{"compound": "α-Al2O3", "system": "iridium replacing aluminum (IrAl), charge -1, spin 1/2, about C1 symmetry", "method": "DD-PBE0 on HSE06 geometries", "net unpaired spin on all aluminum atoms combined [electrons]": 0.00, "net unpaired spin on all iridium atoms combined [electrons]": 0.74, "net unpaired spin on all oxygen atoms combined [electrons]": 0.26}
{"compound": "wurtzite AlN", "space_group": "P63mc", "system": "Li on Al's site next to a vacancy of N, charge +2, spin 1/2, about Cs symmetry", "method": "DD-PBE0 on HSE06 geometries", "net unpaired spin on all aluminum atoms combined [electrons]": 0.00, "net unpaired spin on all lithium atoms combined [electrons]": 0.03, "net unpaired spin on all nitrogen atoms combined [electrons]": 0.97}